DFT results

Q: What does r2SCAN+U give for monoclinic Ba5SrFe4Ga2Si3O21 in P2?
A: The formation energy with respect to competing phases is 31 meV per atom.

Q: What does r2SCAN meta-GGA give for Au3Ge2Si3P6 in I-43m?
A: The formation energy with respect to competing phases is 35 meV per atom.

Q: What does r2SCAN+rVV10 give for cubic NaSbTe2 in Fd-3m?
A: The formation energy with respect to competing phases is -26 meV per atom.

Task: estimate the r2SCAN+rVV10 result for monoclinic In2Al2GeTe4 in C2.
Answer: formation energy with respect to competing phases -4 meV per atom

Q: What does r2SCAN+rVV10 give for rhombohedral WTeSe in R3m (remark: with spin-orbit coupling)?
A: The formation energy with respect to competing phases is 55 meV per atom.

Task: estimate the r2SCAN meta-GGA result for ScB12 in I-42m.
Answer: formation energy with respect to competing phases -20 meV per atom and DOS(EF) 0.09 per eV per atom

Q: What does r2SCAN+U give for rhombohedral MgCo2MnO6 in R3?
A: The formation energy with respect to competing phases is 52 meV per atom.

Q: What does r2SCAN meta-GGA give for orthorhombic ScHf2Ir2PtSnBiTe in Imm2 (remark: with spin-orbit coupling)?
A: The formation energy with respect to competing phases is 96 meV per atom.

Q: What does r2SCAN+rVV10 give for Li4Ag2BiSb in P-4m2 (remark: with spin-orbit coupling)?
A: The formation energy with respect to competing phases is 46 meV per atom.

Q: What does r2SCAN meta-GGA give for rhombohedral YMg9 in R-3m?
A: The formation energy with respect to competing phases is 70 meV per atom, the E_coh per atom is 1.92 eV atom⁻¹ and the DOS(EF) is 0.52 per eV per atom.

Q: What does r2SCAN meta-GGA give for monoclinic CdZn2Sb3 in P2_1/c?
A: The formation energy with respect to competing phases is 13 meV per atom.

Q: What does r2SCAN meta-GGA give for PbGa2Al2O7 in C2/c (remark: with spin-orbit coupling)?
A: The formation energy with respect to competing phases is 37 meV per atom.